crystal & symmetry & functional & remark & total energy with respect to the P3m1 structure [meV per atom] \\
\hline
ZrSSe & P2$_1$/m & MS-PBEl & doubtful: it includes the strain energy of another functional's geometry & 0.35 \\